Q: What does r2SCAN+rVV10 on rev-vdW-DF2 geometries give for an ordered monolayer of the carboxylic acid C7H5F9O2 (R-COOH → RCOO* + ½ H2, R = 1H,1H,2H,2H-perfluorohexyl) on bare TiN(100) (remark: not checked against measurements; a small difference, which magnifies errors)?
A: The reaction energy per added molecule (on going from 2.80 to 3.20 per nm², negative if favourable) is -3.7 eV and the reaction energy per added molecule (on going from 3.20 to 3.74 per nm², negative if favourable) is -3.0 eV.

Q: What does RPBE//rev-vdW-DF2 give for CH2C(ads) → CHC(ads) + H(ads) on the Ir(100) surface (remark: not checked against measurements)?
A: The reaction energy (each species adsorbed separately) is -0.23 eV.

Task: estimate the HISS result for interstitial In near the interface of amorphous SiO2 on amorphous InGaZnO4 (model 2) (0.6 Å into the amorphous SiO2 from interface 1, bonded to 6 O at charge +3, bonded to 6 O at charge +1) (remark: one site in one model; a metastable level in HSE06; the same calculation in HSE06 missed its lab check).
Answer: transition level above valence band of amorphous InGaZnO4 (+2/+1) 2.30 eV

Task: estimate the RPBE//rev-vdW-DF2 result for the reaction H2O2* → 2 OH* on Rh(111) precovered with 6.0 Cl per nm² (1.01 nm² cell) (remark: the saddle has no imaginary mode on a rigid slab; any barrier to entering the layer is left out; the saddle is mainly another motion than the bond's breaking).
Answer: energy of the transition state relative to the gas-phase reactant 0.14 eV

Task: estimate the r2SCAN-D4//ωB97X-D3(BJ) result for the reactant complex of the gas-phase abstraction Ru(MeCp)2 + H → Ru(cyclo[C(CH2)CHCHCHCH])(MeCp) + H2 (doublet) (remark: not checked against measurements).
Answer: enthalpy at 298 K relative to the separated reactants -1.4 kJ/mol

Q: What does G0W0@ωB97X-D3(BJ)//ωB97X-D3(BJ) give for gaseous ScEt2(NH2) (name: amidodiethylscandium) (remark: not checked against measurements)?
A: The binding energy of occupied level 1 (counted from the highest, with levels of like energy grouped) is 8.1 eV, the binding energy of occupied level 2 (counted from the highest, with levels of like energy grouped) is 8.5 eV, the binding energy of occupied level 3 (counted from the highest, with levels of like energy grouped) is 9.0 eV, the binding energy of occupied level 4 (counted from the highest, with levels of like energy grouped) is 12.1 eV, the binding energy of occupied level 5 (counted from the highest, with levels of like energy grouped) is 12.3 eV and the binding energy of occupied level 6 (counted from the highest, with levels of like energy grouped) is 12.4 eV.

Q: What does rev-vdW-DF2 give for the reaction Pt(CH2CHCH2)2(g) + SiH3N(CH3)2(g) → PtSi(s) + 2 CH3CHCH2(g) + CH3NCH2(g) + H2(g) (remark: this method missed its lab check, putting depositions too far uphill)?
A: The electronic reaction energy is -1.95 eV, the reaction free energy with each gas at 1 bar (200 °C) is -3.46 eV, the reaction free energy with each gas at 1 bar (300 °C) is -3.76 eV and the reaction free energy with each gas at 1 bar (400 °C) is -4.05 eV.

Q: What does LAK on r2SCAN geometries give for an O atom (bonded to 1 In, 2 Ga and 1 Zn; 2.91 Å from the defect) at an O vacancy (charge +2; the missing O was bonded to 1 In and 2 Ga; nearest metals In at 2.4 Å, Ga at 2.4 Å, Zn at 2.7 Å, Zn at 2.8 Å and Zn at 3.0 Å) in amorphous multicomponent oxide with In, Ga and Zn cations in a mole ratio of 1:2:1 (remark: such values missed their lab check; a learned potential made the glass)?
A: The quadrupole coupling C_Q of ¹⁷O is -1.34 MHz.

Q: What does DFT (r2SCAN) give for an O atom (bonded to 1 Ga and 2 Zn; 3.50 Å from the defect) at an O vacancy holding one H (charge -1; as H on metal; the missing O was bonded to 1 Ga and 3 Zn; nearest metals Zn at 1.7 Å, Ga at 1.9 Å, Zn at 1.9 Å, Zn at 2.0 Å and Zn at 3.5 Å) in amorphous Ga-Zn oxide (Ga:Zn = 1:2) (remark: not checked against measurements; a learned potential made the glass; it may ionize in a larger cell; metals trap two of the electrons, and in HSE06 such forms are almost never as stable as charge +1; without the cell's charged background, about 0.2 eV higher per unit of positive charge; with the core hole its sign may differ)?
A: The initial-state O 1s binding-energy shift (relative to its element's mean in the defect-free film) is -0.43 eV and the initial-state O 1s binding-energy shift (relative to the same atom without the defect) is -0.03 eV.

Task: estimate the r2SCAN with half a core hole result for an O atom (neighbours Ga at 1.85 Å (which has 5 O), Ga at 1.91 Å (6 O), In at 2.07 Å (6 O)) in amorphous InGaO_x (In/Ga = 1/2) (defect-free, quenched sample 1, 1 eV broadening, energy scale calibrated to ZnO's measured peak) (remark: such values missed their lab check; a learned potential made the glass).
Answer: onset of the O K-edge absorption (where the cross-section reaches 0.25 Mb) 532.23 eV, centroid of the O K-edge absorption (over 528 to 548 eV) 539.51 eV, peak energy of the O K-edge absorption (1st of 3 peaks) 534.9 eV, peak energy of the O K-edge absorption (2nd of 3 peaks) 540.2 eV and peak energy of the O K-edge absorption (3rd of 3 peaks) 544.5 eV

Task: estimate the DFT (PBEsol) result for Be-substituted polar orthorhombic ZrO2 with Be on 3.12% of cation sites and 1.56% of the O sites vacant to compensate it ((001) film at 0% biaxial strain, one quasi-random Zr31BeO63 cell, uniform polarization reversal with oxygen crossing the cation planes, through Pbcm) (remark: the same calculation in r2SCAN+rVV10 missed its lab check; real films switch at far lower fields).
Answer: intrinsic coercive field from the path's steepest slope (forward) 22.7 MV/cm and intrinsic coercive field from the path's steepest slope (backward) 13.5 MV/cm

Q: What does r2SCAN+rVV10 on rev-vdW-DF2 geometries give for an ordered monolayer of the sulfonic acid C18H38O3S (R-SO3H → RSO3* + H*, R = octadecyl, H* on a surface anion) on clean rutile TiO2(110) slab (3.49 molecules per nm², 2 per cell) (remark: this kind of calculation missed its lab check; sensitive to the slab's thickness; such changes were mostly too negative)?
A: The change in work function on coating (the step in the vacuum level, with no band bending) is -0.66 eV.

Q: What does hybrid DFT (HSE06) give for the Pt_{Ge} defect in cristobalite-like germanium diselenide in I-42d (remark: spin-orbit coupling matters here, and is left out; less sure for a partly filled d or f shell; the host's gap may be too narrow)?
A: The transition level above valence band (-1/-2) is 1.72 eV and the transition level below conduction band (-1/-2) is 0.72 eV.

Task: estimate the hybrid DFT (HSE06) result for As_{B}–Si_{B} in cubic boron arsenide in F-43m (in its lowest form at each charge) (remark: not checked against measurements).
Answer: transition level above the valence band top at a hydrostatic volume change of -1.5% (0/-1) 1.571 eV, transition level above the valence band top at a hydrostatic volume change of +1.5% (0/-1) 1.570 eV, transition level above the valence band top at -2% biaxial strain in the (001) plane in the most favourable orientation (0/-1) 1.471 eV, transition level above the valence band top at +2% biaxial strain in the (001) plane in the most favourable orientation (0/-1) 1.369 eV, transition level above the valence band top at -1% strain under uniaxial stress along [110] in the most favourable orientation (0/-1) 1.537 eV and transition level above the valence band top at +1% strain under uniaxial stress along [110] in the most favourable orientation (0/-1) 1.537 eV

Q: What does RPBE//rev-vdW-DF2 give for SiH2Cl2 adsorbed on Si-terminated tetragonal WSi2(112) precovered with 9.6 CO per nm² (1.24 nm² cell) (remark: the same calculation in rev-vdW-DF2 missed its lab check on clean surfaces; the surface itself rearranges; the layer rearranges into a lower form than its reference; the layer has a lower arrangement that the search missed; the search may have missed a lower arrangement of the layer; may include a further rebuilding of the surface; the layer is metastable)?
A: The adsorption energy (negative if bound) is 0.26 eV and the change in adsorption energy from the clean surface (positive if weaker) is 0.08 eV.

Q: What does r2SCAN+rVV10 with HSE06 band edges give for the Au_{i} defect in arsenic(III) selenide in C2/m (with the pure elements as reservoirs) (remark: a lower state may be missing; not checked against measurements)?
A: The formation energy with Fermi level in mid gap is 1.10 eV and the most stable charge with Fermi level in mid gap is 1 e.